Au5 Mo1 [P2/m], -1.6% biaxial strain in the (001) plane by HISS → magnetic moment 0.00 μ_B/atom